Simulation summary

crystal & symmetry & case & theory & remark & result \\
\hline
In2Ga2Se3Te & #6 & neutral vacancy on the Ga sublattice (site 4 of 4), supercell size: 32 atoms & r2SCAN+D3(BJ) & - & calculated largest eigenvalue gap in the neighborhood of the Fermi level 0.579 eV; calculated E_LUMO − E_HOMO 0.000 eV \\
Pt-Pd-Zn compound PtPdZn4 & - & (100)-oriented slab, ~8 Å thick, indexed on the ordered crystal's axes & DFT-r2SCAN & - & electronic density of states near the Fermi level (within about 0.2 eV) 0.295 states/eV per atom \\
Ni6BSn2 & #225 & - & DFT-PBEsol & without LO-TO splitting & maximum zone-center phonon frequency (no LO-TO splitting) 647 cm^-1 \\
Y4As3Sb & #65 & - & DFT-r2SCAN & - & cell length a 8.391 Å; lattice parameter b 11.85 Å; length of lattice vector c 4.178 Å \\
Y-Cu-Ga compound Y2Cu2Ga & #65 & (100) facet, 8.1 Å slab & DFT-r2SCAN & - & surface energy per unit area 1.41 J m-2 \\
Zn3PbSe4 (zinc lead selenide) & #221 & - & optB88-vdW & doubtful: it includes the strain energy of another functional's geometry & formation energy from the elements -0.37 eV/atom \\
Mo-Al compound MoAl5 & #15 & substitutional Y impurity at the Mo site, 1 out of 6 & r2SCAN+D3(BJ) & - & substitution energy 1.71 eV \\
Ca-Mg-In compound CaMgIn & #157 & neutral Mg-on-In antisite (next to 3 Ca and 6 Mg), supercell size: 27 atoms & DFT (LDA) & - & electronic density of states near the Fermi level (within about 0.4 eV) 0.590 states/eV per atom \\